{"formula": "SrAg2Se2", "sg": "C2/c", "xc": "PET-OMat-S (machine-learned potential)", "formation energy per atom [eV per atom]": -0.84}